Relaxed structures from a DFT study of these cases:
- Si on Ga's site with added H near the interface of Al2O3 on cation-terminated In0.5Ga0.5As(001)
- Si on Ga's site near the interface of Al2O3 on cation-terminated In0.5Ga0.5As(001)

They can include metastable forms and reference structures, such as a clean host or a free molecule. Learned potentials proposed many of the starting structures, and made any amorphous part.

A periodic cell (Al58As48Ga27H2In28O98Si, charge -1), relaxed in r2SCAN:
262
Lattice="11.849 0 0 0 11.7451 0 0.4268 0.5867 31.418" pbc="T T T"
In 6.555 5.604 0.023
In 0.454 0.113 0.052
Ga 9.118 3.122 0.098
O 7.899 10.605 0.104
Ga 2.667 3.294 0.224
In 11.452 6.602 0.271
In 6.153 0.068 0.429
Ga 8.989 9.28 0.827
Ga 2.922 9.188 0.872
As 4.395 4.733 1.5
As 7.663 1.811 1.653
As 10.275 4.71 1.654
As 7.553 7.469 1.728
As 1.687 1.664 1.815
As 1.565 7.474 1.828
As 10.558 10.779 1.879
As 4.451 10.646 2.001
In 0.07 3.222 3.114
In 5.939 3.272 3.071
Ga 9.037 0.368 3.219
Ga 3.13 6.085 3.176
Ga 8.902 6.082 3.232
In 6.022 8.964 3.269
In 0.096 9.121 3.314
Ga 3.023 0.358 3.383
As 1.713 4.64 4.617
As 7.658 10.539 4.609
As 4.476 1.806 4.706
As 10.33 1.845 4.702
As 7.54 4.639 4.678
As 4.357 7.597 4.716
As 10.312 7.575 4.663
As 1.705 10.557 4.78
In 6.054 0.246 6.107
Ga 3.059 3.229 6.149
In 0.118 6.13 6.098
Ga 8.976 9.077 6.125
In 11.911 0.322 6.159
Ga 8.946 3.24 6.17
In 5.998 6.144 6.164
Ga 3.048 9.089 6.213
As 7.605 1.735 7.604
As 1.689 1.775 7.618
As 4.402 4.681 7.63
As 10.348 4.7 7.599
As 1.669 7.603 7.616
As 7.602 7.635 7.61
As 4.447 10.562 7.614
As 10.325 10.55 7.594
Ga 3.065 0.291 9.06
Ga 8.968 0.273 9.065
In 6.019 3.21 9.081
In 11.934 3.239 9.103
Ga 3.041 6.151 9.079
Ga 8.992 6.17 9.067
In 6.003 9.082 9.113
In 11.907 9.074 9.073
As 10.326 1.737 10.526
As 4.419 1.756 10.541
As 7.632 4.694 10.523
As 1.686 10.549 10.484
As 7.616 10.559 10.547
As 1.666 4.74 10.563
As 4.409 7.58 10.554
As 10.339 7.608 10.576
In 6.027 0.292 12.016
In 11.958 0.273 11.964
Ga 9.005 3.245 12.002
Ga 3.051 3.257 11.976
In 6.055 6.148 12.037
Ga 3.004 9.06 11.961
Ga 8.944 9.066 12.02
In 11.941 6.177 12.112
As 1.651 1.811 13.371
As 4.385 10.512 13.355
As 10.337 10.555 13.443
As 7.619 1.805 13.48
As 4.45 4.667 13.467
As 10.358 4.654 13.536
As 7.625 7.612 13.539
As 1.627 7.738 13.57
Ga 3.054 0.318 14.712
Si 9.029 0.334 14.773
Ga 3.078 6.18 14.865
In 5.996 9.177 14.915
In 11.874 3.066 15.021
Ga 8.977 6.096 15.019
In 5.943 3.189 15.09
In 11.783 9.123 15.165
As 7.601 10.85 16.151
As 4.481 1.405 16.321
As 1.798 4.617 16.276
As 1.631 10.802 16.307
As 10.447 1.317 16.362
As 4.468 7.594 16.402
As 7.684 4.59 16.52
As 10.306 7.483 16.664
Ga 3.082 2.911 17.549
Ga 2.756 8.988 17.456
Ga 8.732 9.225 17.562
Ga 9.234 2.882 17.835
In 6.429 6.497 17.794
In 0.427 6.01 17.966
O 1.459 7.831 18.182
O 7.26 8.316 18.349
In 6.396 0.561 18.359
H 10.233 3.929 18.449
O 1.566 2.279 18.515
In 1.554 11.915 18.759
O 4.316 3.275 18.936
O 8.288 1.787 18.956
O 2.552 9.947 19.172
O 8.689 10.227 19.203
O 3.478 6.019 19.516
O 3.554 0.615 19.732
O 0.717 4.797 19.707
Al 1.124 8.598 19.724
Al 4.644 4.79 19.767
O 6.137 5.804 19.786
Al 7.08 9.37 19.802
O 11.365 9.359 19.812
Al 1.119 3.106 20.003
O 5.461 10 19.977
Al 10.226 10.757 20.136
O 11.835 11.767 20.125
Al 3.879 10.67 20.247
Al 4.211 2.184 20.529
O 11.953 7.204 20.613
Al 8.159 1.564 20.721
O 6.325 2.17 20.823
O 11.496 2.598 20.808
Al 3.221 6.827 20.992
O 2.363 8.317 21.004
O 9.7 0.569 21.136
O 2.554 3.02 21.064
Al 0.536 5.655 21.223
O 7.281 8.206 21.183
Al 6.264 6.722 21.346
O 4.781 3.99 21.361
Al 10.961 8.493 21.423
O 8.62 3.18 21.514
O 9.601 9.746 21.546
Al 11.492 0.937 21.691
Al 10.348 3.377 21.939
Al 6.713 3.685 21.853
O 3.17 10.603 21.936
O 7.452 11.939 21.856
O 2.197 5.7 21.979
O 4.637 6.949 22.022
O 4.353 1.196 22.121
O 11.023 5.018 22.184
O 6.973 5.431 22.336
O 1.31 0.987 22.429
Al 3.105 4.116 22.423
Al 6.059 1.089 22.495
O 9.893 7.475 22.481
Al 8.472 8.618 22.525
O 0.352 9.16 22.545
Al 2.165 9.24 22.527
Al 9.047 11.46 22.777
Al 2.926 12.147 22.826
O 11.068 2.38 23.232
O 10.907 11.541 23.172
O 6.547 2.69 23.3
Al 10.329 6.091 23.471
O 1.648 3.795 23.617
O 4.195 4.772 23.69
O 2.885 8.093 23.693
O 8.53 9.988 23.736
Al 1.11 2.111 23.816
Al 3.837 6.572 23.801
O 7.604 7.682 23.839
O 8.862 1.183 23.907
Al 11.849 10.285 23.896
Al 7.368 5.96 24.001
O 9.029 5.172 24.209
O 1.796 10.327 24.185
O 6.202 12.192 24.315
O 2.868 1.338 24.354
O 11.792 6.4 24.443
Al 7.352 1.776 24.546
Al 1.212 5.13 24.745
Al 10.359 1.627 24.831
O 5.265 6.791 24.798
Al 8.172 8.925 25.126
O 12.14 1.47 25.233
Al 5.079 4.723 25.244
O 6.854 4.797 25.222
Al 2.415 8.974 25.16
O 2.665 5.931 25.289
O 11.03 9.54 25.266
O 6.353 9.527 25.416
O 9.477 7.546 25.562
Al 8.578 4.115 25.684
Al 11.421 7.773 25.733
O 10.256 3.32 25.766
Al 6.099 11.231 25.799
Al 3.745 1.494 25.879
Al 5.399 8.148 25.933
O 7.835 2.503 26.037
O 4.668 3.065 25.96
O 9.776 12.218 26.234
O 1.047 4.303 26.315
O 1.257 8.294 26.273
O 3.74 8.751 26.281
O 4.607 11.815 26.515
O 8.601 9.674 26.724
Al 10.289 10.493 26.71
Al 0.775 1.037 26.835
O 4.567 5.365 26.943
Al 2.647 5.096 27.029
O 2.43 1.487 27.113
Al 11.431 3.637 27.072
O 11.151 6.548 27.057
Al 9.387 6.626 27.059
O 6.583 7.464 27.116
O 12.118 11.167 27.07
O 8.753 5.006 27.242
O 6.972 12.026 27.175
Al 8.483 1.252 27.314
Al 2.612 8.074 27.645
Al 4.892 3.659 27.729
O 11.577 2.049 27.867
O 1.938 6.424 28.017
Al 7.641 8.809 28.055
O 3.133 3.795 28.211
Al 5.619 6.319 28.162
O 10.838 9.431 28.216
Al 5.443 12.088 28.323
O 4.944 2.078 28.447
O 8.845 2.626 28.52
O 6.305 4.594 28.489
Al 12.12 6.176 28.45
O 8.879 7.431 28.479
O 4.177 7.543 28.462
O 6.079 9.699 28.478
Al 12.22 10.406 28.627
Al 3.111 1.941 28.747
Al 8.049 4.185 28.71
O 11.747 4.468 28.679
O 1.966 9.513 28.723
O 9.253 12.005 28.77
O 3.74 11.886 29.129
Al 10.545 1.403 29.202
Al 10.011 8.449 29.462
Al 5.21 8.555 29.464
O 8.456 9.472 29.539
O 11.442 7.155 29.683
O 11.741 11.761 29.723
O 6.209 7.104 29.771
Al 3.042 10.473 29.772
Al 8.088 11.138 29.76
O 6.544 12.03 29.807
O 1.743 2.112 29.906
Al 0.649 3.51 30
O 8.355 4.72 30.425
O 10.902 2.654 30.563
O 4.194 9.385 30.607
H 4.145 3.235 30.683
O 1.496 4.631 31.048
O 10.487 8.807 31.178
O 2.156 10.796 31.256

A periodic cell (Al58As48Ga27H2In28O98Si, net moment 1 μB), relaxed in r2SCAN:
262
Lattice="11.849 0 0 0 11.7451 0 0.4268 0.5867 31.418" pbc="T T T"
In 6.545 5.635 0.017
In 0.48 0.118 0.062
Ga 9.113 3.14 0.095
O 7.897 10.604 0.13
Ga 2.682 3.316 0.239
In 11.445 6.619 0.272
In 6.153 0.073 0.455
Ga 2.931 9.18 0.861
Ga 8.994 9.286 0.853
As 4.408 4.749 1.512
As 7.672 1.822 1.656
As 10.281 4.718 1.657
As 7.556 7.476 1.746
As 1.705 1.674 1.826
As 1.57 7.477 1.827
As 10.573 10.788 1.885
As 4.449 10.639 2.007
In 0.079 3.232 3.119
In 5.952 3.281 3.075
Ga 9.048 0.379 3.223
Ga 3.132 6.092 3.183
Ga 8.911 6.084 3.24
In 6.029 8.973 3.285
In 0.111 9.126 3.317
Ga 3.035 0.359 3.394
As 1.724 4.647 4.63
As 7.669 10.552 4.62
As 4.494 1.808 4.715
As 10.342 1.851 4.713
As 7.551 4.64 4.693
As 4.364 7.6 4.73
As 10.327 7.58 4.672
As 1.717 10.557 4.794
In 6.068 0.253 6.127
In 0.129 6.135 6.111
Ga 8.988 9.082 6.125
In 11.924 0.326 6.165
Ga 3.074 3.229 6.153
Ga 8.959 3.242 6.182
In 6.009 6.148 6.171
Ga 3.06 9.09 6.227
As 7.623 1.738 7.635
As 1.711 1.771 7.627
As 4.419 4.679 7.642
As 10.361 4.701 7.617
As 1.682 7.607 7.642
As 7.619 7.639 7.616
As 4.456 10.565 7.635
As 10.341 10.552 7.605
Ga 3.073 0.288 9.082
Ga 8.993 0.268 9.082
In 6.034 3.218 9.104
In 11.948 3.225 9.095
Ga 3.058 6.145 9.089
Ga 8.999 6.171 9.075
In 6.017 9.078 9.111
In 11.924 9.089 9.092
As 1.682 10.568 10.537
As 10.361 1.727 10.557
As 4.438 1.751 10.572
As 1.682 4.716 10.566
As 7.65 4.699 10.558
As 4.432 7.576 10.567
As 10.352 7.614 10.59
As 7.629 10.55 10.564
In 6.064 0.294 12.032
In 11.96 0.282 12.047
Ga 3.064 3.248 11.99
Ga 9.031 3.232 12.008
Ga 3.011 9.044 11.956
Ga 8.953 9.062 12.033
In 6.059 6.142 12.062
In 11.956 6.163 12.088
As 4.407 10.503 13.353
As 1.681 1.831 13.461
As 7.68 1.786 13.53
As 4.451 4.652 13.493
As 10.376 4.652 13.547
As 10.319 10.536 13.519
As 7.66 7.59 13.569
As 1.675 7.671 13.553
Ga 3.088 0.281 14.73
Ga 3.061 6.122 14.921
In 6.015 9.153 14.888
Si 9.002 12.021 14.874
In 5.975 3.182 15.043
In 11.955 3.213 15.079
Ga 9.028 6.078 15.062
In 11.802 8.988 15.086
As 1.625 10.701 16.188
As 4.491 1.461 16.344
As 7.527 10.826 16.27
As 10.352 1.52 16.427
As 4.507 7.582 16.376
As 7.654 4.556 16.534
As 1.773 4.712 16.487
As 10.374 7.444 16.695
Ga 2.898 9.056 17.42
Ga 8.78 9.142 17.5
Ga 3.066 2.916 17.624
In 6.421 6.47 17.793
In 0.48 0.444 18.031
Ga 8.891 2.814 17.965
O 1.529 7.993 18.148
In 6.07 0.453 18.33
In 0.467 6.176 18.299
O 7.353 8.226 18.352
O 1.601 2.139 18.575
O 7.891 1.526 18.928
O 4.342 3.337 18.936
H 9.813 3.649 18.897
O 2.787 10.037 19.089
O 8.746 10.196 19.12
O 3.403 6.038 19.506
O 4.287 0.72 19.617
Al 1.349 8.959 19.594
O 5.713 10.268 19.684
O 0.761 4.643 19.782
Al 4.605 4.846 19.775
O 6.099 5.84 19.784
Al 7.214 9.329 19.752
O 11.503 9.354 19.825
O 11.668 11.786 19.946
Al 1.166 2.969 20.073
Al 10.201 10.664 20.124
Al 4.024 10.799 20.145
O 11.837 6.995 20.487
Al 4.38 2.259 20.584
Al 8.048 1.493 20.748
O 11.485 2.518 20.822
O 6.296 2.206 20.884
O 2.301 8.332 20.95
Al 3.137 6.827 20.992
O 9.604 0.508 21.119
O 2.62 2.944 21.088
O 7.225 8.225 21.177
Al 0.499 5.539 21.259
Al 11.026 8.364 21.341
O 4.783 4.035 21.365
Al 6.232 6.727 21.354
O 9.612 9.567 21.413
O 8.595 3.12 21.485
Al 11.447 0.865 21.638
O 3.211 10.632 21.806
Al 10.323 3.307 21.944
Al 6.73 3.7 21.896
O 7.374 11.934 21.911
O 2.167 5.68 21.998
O 4.588 6.945 21.984
O 4.33 1.218 22.183
O 10.991 4.93 22.231
O 6.959 5.448 22.349
O 1.274 0.937 22.386
Al 3.097 4.091 22.436
O 9.919 7.409 22.467
Al 8.515 8.57 22.489
O 0.365 9.073 22.518
Al 2.183 9.259 22.471
Al 6.013 1.094 22.604
Al 9.006 11.499 22.806
Al 2.898 12.119 22.822
O 10.889 11.455 23.035
O 11.036 2.332 23.248
O 6.552 2.704 23.346
Al 10.307 6.047 23.488
O 1.63 3.759 23.603
O 2.909 8.109 23.636
O 4.191 4.757 23.692
O 8.571 9.973 23.669
Al 1.069 2.071 23.793
Al 3.832 6.566 23.798
O 7.625 7.694 23.821
Al 11.835 10.238 23.821
O 8.86 1.177 23.945
Al 7.303 5.992 24.036
O 1.817 10.342 24.074
O 8.98 5.181 24.232
O 6.197 0.466 24.37
O 2.82 1.299 24.36
O 11.784 6.372 24.436
Al 7.354 1.787 24.597
Al 1.21 5.115 24.73
O 5.304 6.81 24.735
Al 10.337 1.68 24.896
Al 8.195 8.942 25.093
Al 2.428 8.988 25.1
O 12.116 1.453 25.231
Al 5.066 4.664 25.241
O 6.828 4.79 25.243
O 11.044 9.558 25.235
O 2.66 5.944 25.251
O 6.375 9.546 25.387
O 9.494 7.564 25.547
Al 8.562 4.144 25.707
Al 11.429 7.775 25.705
O 10.262 3.36 25.781
Al 6.101 11.228 25.847
Al 3.72 1.468 25.882
Al 5.418 8.16 25.893
O 4.654 3.033 25.961
O 7.852 2.524 26.066
O 1.269 8.317 26.215
O 3.752 8.759 26.221
O 9.771 0.498 26.267
O 1.06 4.305 26.309
O 4.596 11.805 26.533
O 8.612 9.7 26.691
Al 10.306 10.508 26.696
Al 0.766 1.048 26.839
O 4.559 5.363 26.907
Al 2.646 5.106 27.021
O 11.162 6.568 27.049
O 2.42 1.492 27.122
Al 11.443 3.665 27.09
Al 9.397 6.652 27.053
O 6.592 7.474 27.081
O 12.12 11.174 27.06
O 6.971 12.05 27.2
O 8.747 5.042 27.252
Al 8.482 1.276 27.364
Al 2.623 8.096 27.601
Al 4.885 3.663 27.735
O 11.573 2.067 27.867
O 1.94 6.452 27.983
Al 7.646 8.838 28.031
Al 5.622 6.333 28.13
O 3.131 3.81 28.209
O 10.838 9.452 28.208
Al 12.129 6.206 28.448
O 4.186 7.56 28.413
O 6.069 9.714 28.435
Al 5.439 12.099 28.352
O 4.94 2.089 28.463
O 8.823 2.663 28.535
O 6.293 4.614 28.476
O 8.881 7.465 28.463
Al 12.229 10.414 28.618
Al 8.038 4.218 28.72
O 11.77 4.495 28.686
O 1.977 9.523 28.691
Al 3.107 1.953 28.756
O 9.258 12.046 28.814
O 3.734 11.9 29.142
Al 10.581 1.408 29.227
Al 5.211 8.568 29.432
Al 10.006 8.476 29.459
O 8.449 9.501 29.518
O 6.209 7.12 29.744
O 11.449 7.186 29.678
O 11.769 11.77 29.719
Al 3.041 10.475 29.764
Al 8.096 11.161 29.789
O 6.539 12.027 29.83
O 1.742 2.13 29.914
Al 0.659 3.536 30.019
O 8.351 4.754 30.43
O 10.912 2.676 30.567
O 4.198 9.384 30.587
H 4.147 3.254 30.686
O 1.51 4.652 31.065
O 10.473 8.82 31.177
O 2.155 10.784 31.249

A periodic cell (Al58As48Ga27H2In28O98Si, charge +1), relaxed in r2SCAN:
262
Lattice="11.849 0 0 0 11.7451 0 0.4268 0.5867 31.418" pbc="T T T"
In 6.539 5.633 0.014
In 0.478 0.115 0.054
Ga 9.11 3.139 0.098
O 7.899 10.601 0.129
Ga 2.674 3.314 0.235
In 11.446 6.612 0.269
In 6.153 0.065 0.455
Ga 2.929 9.172 0.857
Ga 8.995 9.282 0.85
As 4.403 4.743 1.52
As 7.671 1.813 1.664
As 10.279 4.716 1.662
As 7.556 7.471 1.746
As 1.703 1.668 1.825
As 1.568 7.47 1.833
As 10.571 10.784 1.89
As 4.447 10.631 2.008
In 0.077 3.225 3.116
In 5.95 3.273 3.077
Ga 9.047 0.371 3.231
Ga 3.131 6.087 3.191
Ga 8.908 6.078 3.242
In 6.025 8.965 3.282
In 0.108 9.12 3.317
Ga 3.033 0.353 3.393
As 1.718 4.637 4.641
As 7.663 10.539 4.633
As 4.49 1.802 4.722
As 10.342 1.848 4.72
As 7.55 4.632 4.698
As 4.364 7.597 4.741
As 10.323 7.575 4.68
As 1.715 10.551 4.797
In 6.062 0.247 6.132
In 0.125 6.132 6.116
Ga 8.986 9.072 6.135
In 11.923 0.318 6.163
Ga 3.071 3.221 6.16
Ga 8.956 3.237 6.186
In 6.008 6.14 6.171
Ga 3.056 9.086 6.231
As 7.624 1.729 7.644
As 1.709 1.756 7.642
As 10.354 4.698 7.632
As 7.616 7.622 7.634
As 10.338 10.55 7.613
As 4.417 4.677 7.651
As 1.682 7.601 7.652
As 4.447 10.563 7.652
Ga 3.068 0.282 9.102
Ga 8.993 0.262 9.088
In 6.029 3.209 9.098
In 11.949 3.222 9.098
Ga 3.058 6.14 9.095
Ga 8.998 6.162 9.095
In 6.015 9.073 9.114
In 11.919 9.083 9.087
As 10.365 1.724 10.57
As 4.439 1.752 10.585
As 1.684 4.71 10.575
As 7.641 4.678 10.576
As 4.43 7.574 10.582
As 10.354 7.614 10.602
As 7.63 10.543 10.569
As 1.667 10.555 10.558
In 6.064 0.285 12.028
Ga 3.062 3.247 11.997
Ga 9.04 3.225 12.021
Ga 3.012 9.041 11.968
Ga 8.946 9.055 12.037
In 11.962 0.29 12.067
In 6.06 6.14 12.071
In 11.957 6.157 12.086
As 4.407 10.503 13.358
As 1.692 1.833 13.484
As 7.684 1.77 13.541
As 4.446 4.652 13.507
As 10.304 10.539 13.533
As 10.377 4.656 13.555
As 7.67 7.581 13.58
As 1.67 7.664 13.563
Ga 3.098 0.277 14.738
Si 9.004 0.28 14.894
Ga 3.069 6.133 14.936
In 6.015 9.143 14.875
In 5.993 3.195 15.056
In 11.95 3.216 15.081
Ga 9.04 6.079 15.074
In 11.813 9.002 15.102
As 1.635 10.713 16.197
As 4.503 1.468 16.348
As 7.521 10.811 16.265
As 10.353 1.524 16.436
As 4.521 7.586 16.382
As 7.67 4.56 16.549
As 1.772 4.715 16.486
As 10.395 7.44 16.701
Ga 2.922 9.072 17.414
Ga 8.803 9.141 17.498
Ga 3.072 2.924 17.633
In 6.435 6.474 17.802
In 0.479 0.451 18.037
Ga 8.876 2.796 17.971
O 1.538 8.029 18.139
In 6.068 0.457 18.318
In 0.545 6.199 18.327
O 7.373 8.231 18.346
O 1.602 2.147 18.566
O 7.859 1.503 18.919
O 4.346 3.355 18.93
H 9.783 3.603 18.935
O 2.824 10.05 19.081
O 8.767 10.208 19.098
O 3.369 6.041 19.501
O 4.309 0.737 19.599
Al 1.369 9.001 19.587
O 5.752 10.318 19.633
Al 7.241 9.341 19.744
O 0.742 4.64 19.77
Al 4.588 4.862 19.778
O 6.078 5.862 19.781
O 11.521 9.367 19.819
O 11.672 11.799 19.948
Al 1.162 2.969 20.072
Al 10.21 10.674 20.125
Al 4.047 10.82 20.144
O 11.827 6.984 20.458
Al 4.386 2.273 20.586
Al 8.035 1.495 20.751
O 11.479 2.525 20.817
O 6.293 2.222 20.879
O 2.296 8.34 20.938
Al 3.12 6.829 20.996
O 9.596 0.51 21.11
O 2.619 2.949 21.078
O 7.213 8.241 21.168
Al 0.48 5.534 21.256
Al 11.03 8.362 21.326
O 4.773 4.044 21.363
Al 6.223 6.739 21.357
O 9.608 9.553 21.384
O 8.59 3.12 21.482
Al 11.443 0.879 21.651
O 3.223 10.632 21.792
Al 10.315 3.31 21.945
Al 6.73 3.707 21.902
O 7.363 11.939 21.908
O 2.147 5.678 21.989
O 4.576 6.944 21.976
O 4.327 1.213 22.171
O 10.979 4.932 22.233
O 6.95 5.457 22.346
O 1.278 0.939 22.382
Al 3.088 4.095 22.436
O 9.925 7.41 22.454
Al 8.52 8.57 22.48
O 0.366 9.071 22.506
Al 2.185 9.261 22.464
Al 6.006 1.095 22.614
Al 9 11.51 22.807
Al 2.897 12.112 22.824
O 10.884 11.449 23.019
O 11.034 2.318 23.235
O 6.545 2.706 23.347
Al 10.296 6.056 23.495
O 1.627 3.759 23.6
O 2.908 8.11 23.626
O 4.187 4.758 23.691
O 8.577 9.976 23.654
Al 1.077 2.069 23.795
Al 3.834 6.568 23.809
O 7.632 7.7 23.808
Al 11.832 10.236 23.81
O 8.855 1.186 23.942
Al 7.28 6.005 24.042
O 1.823 10.347 24.055
O 8.967 5.188 24.229
O 6.194 0.469 24.372
O 2.822 1.297 24.357
O 11.782 6.375 24.43
Al 7.349 1.792 24.604
Al 1.208 5.12 24.727
O 5.323 6.822 24.716
Al 10.335 1.684 24.897
Al 8.201 8.947 25.085
Al 2.431 8.993 25.092
O 12.115 1.454 25.228
Al 5.064 4.634 25.237
O 6.821 4.784 25.238
O 2.659 5.951 25.245
O 11.046 9.561 25.227
O 6.382 9.549 25.38
O 9.498 7.564 25.537
Al 8.56 4.149 25.702
Al 11.432 7.778 25.701
O 10.264 3.365 25.77
Al 6.101 11.226 25.849
Al 3.717 1.457 25.886
Al 5.425 8.164 25.889
O 4.657 3.015 25.961
O 7.854 2.528 26.069
O 1.272 8.323 26.206
O 3.757 8.759 26.209
O 9.769 0.501 26.262
O 1.062 4.308 26.304
O 4.593 11.795 26.535
O 8.616 9.7 26.685
Al 10.308 10.509 26.695
Al 0.761 1.05 26.839
O 4.56 5.355 26.893
Al 2.647 5.107 27.019
O 11.165 6.572 27.044
Al 9.4 6.654 27.047
O 2.417 1.488 27.122
Al 11.442 3.67 27.084
O 6.597 7.471 27.073
O 12.117 11.176 27.057
O 8.75 5.042 27.249
O 6.968 12.053 27.199
Al 8.482 1.274 27.363
Al 2.625 8.098 27.593
Al 4.886 3.658 27.735
O 11.57 2.072 27.864
O 1.942 6.455 27.976
Al 7.65 8.837 28.027
Al 5.625 6.33 28.12
O 3.132 3.809 28.205
O 10.839 9.451 28.206
Al 12.131 6.209 28.444
O 4.19 7.558 28.399
O 6.072 9.711 28.43
Al 5.437 12.096 28.355
O 4.939 2.086 28.465
O 8.836 2.662 28.537
O 6.296 4.61 28.469
O 8.884 7.464 28.458
Al 12.229 10.417 28.616
Al 8.042 4.216 28.718
O 11.771 4.497 28.682
O 1.977 9.524 28.684
Al 3.105 1.951 28.757
O 9.255 12.043 28.809
O 3.732 11.899 29.145
Al 10.568 1.42 29.221
Al 5.212 8.564 29.425
Al 10.008 8.474 29.457
O 8.45 9.498 29.518
O 6.206 7.112 29.74
O 11.451 7.184 29.677
O 11.764 11.776 29.715
Al 3.04 10.471 29.762
Al 8.096 11.157 29.787
O 6.539 12.023 29.831
O 1.743 2.135 29.917
Al 0.655 3.539 30.017
O 8.344 4.747 30.434
O 10.908 2.68 30.568
O 4.195 9.377 30.583
H 4.15 3.267 30.686
O 1.502 4.655 31.068
O 10.473 8.815 31.179
O 2.151 10.777 31.248
